DFT results

PBEsol+DMFT predicts that monoclinic NbCdBr$_{4}$ in C2/m, no. 12 has a largest persistent d-electron local moment in the paramagnet of 1.995 μB and a max. instantaneous d moment of 2.423 μB.